First-principles data

Q: What does r2SCAN with HSE06 band edges give for a V_Ag center in kesterite-type Ag₂ZnGeS₄ (site 2c at 0 0.5 0.25, in the growth that favours it most)?
A: The E_form at the VBM (q = +1) is 1.19 eV, the E_form at the VBM (q = 0) is 1.11 eV and the E_form at the VBM (q = -1) is 1.23 eV.

Q: What does r2SCAN with HSE06 band edges give for N on O's site in CaAlTaO5 in C2/c (site 4e at 0 0.07 0.25) (remark: further charges may be stable)?
A: The luminescence band width at room temperature for capture of an electron by the defect with charge 0 is 0.80 eV.